First-principles data

HfB2/β-Ga2O3(100) interface / r²SCAN with HSE06 band edges (remark: this method failed its lab check) / barrier height Φ_Bn 0.14 eV / barrier height Φ_Bp 4.05 eV
a-Sc0.6Tm0.4O1.09N0.27 on GaN / r²SCAN with hybrid band edges (remark: a learned potential made the glass; this method failed a lab check: barrier for electrons; 4f levels left out) / electron tunneling barrier 1.417 eV
PbSnO3/Ba0.5Sr0.5Zr0.25Sn0.75O3 on PbSnO3(001) / a dielectric-dependent hybrid + spin-orbit coupling / barrier height for holes going from PbSnO3 to Ba0.5Sr0.5Zr0.25Sn0.75O3 0.996 eV / computed bandgap of PbSnO3 3.003 eV / computed bandgap of Ba0.5Sr0.5Zr0.25Sn0.75O3 5.093 eV
trigonal La2O2S(0001) covered by orthorhombic Si2N2O(110) / r²SCAN+rVV10 with HSE06 band edges / barrier height for holes going from Si2N2O to La2O2S -0.08 eV / barrier height for electrons going from La2O2S to Si2N2O 2.49 eV
hexagonal YB2(10-10) on hexagonal InGaO3(0001) / r²SCAN+rVV10 (remark: this method failed a lab check: work of separation) / ideal work of separation (W_sep) 2.98 J/m2
ScIn3/InAlP2(001) interface / r2SCAN / γ_int 0.06 J/m2
interface of Ge with CdMgS (Cd content 25%) grown on Ge(110) / HSE06 + spin-orbit coupling (remark: this method failed a lab check: barrier for electrons) / barrier height for electrons going from Ge to Cd0.25Mg0.75S 0.112 eV
Ti3AlC2/AlN(10-10) interface / r2SCAN / γ_int 0.77 J/m2
I4/mmm Y2BiO2(101) on P63mc MgTe(10-10) / r²SCAN+rVV10 with HSE06 band edges (remark: this method failed a lab check: a barrier's change between two metals on one substrate) / barrier height Φ_Bn 1.93 eV / barrier height Φ_Bp 1.19 eV
PuBr3-type DyCl3(010) on cubic PbS(111) / r²SCAN+rVV10 / ideal work of separation (W_sep) 0.16 J/m2 / smallest cross-interface atomic separation 3.47 angstrom / dipole-induced potential shift at the interface 0.02 eV
zinc-blende ZnTe(110) covered by tetragonal InGaAs2(100) [zincblende (110)] / r²SCAN+rVV10 with HSE06 band edges (remark: not checked against measurements) / barrier height for holes going from InGaAs2 to ZnTe 0.21 eV / barrier height for electrons going from ZnTe to InGaAs2 -1.27 eV
C15 LuIr2(111) on cubic CdTe(110) / r²SCAN+rVV10 (remark: this method failed a lab check: work of separation) / ideal work of separation (W_sep) 1.88 J/m2